First-principles data

[PET-OMAD-S+D3(BJ) (machine-learned potential)] tetragonal InGaAl2N4 [I-42m]: cell volume per atom = 11.6 Å3/atom